[r2SCAN+rVV10] Ba2SiGeSe6 in C2: hole effective mass (harmonic mean over directions) = 1.018 m₀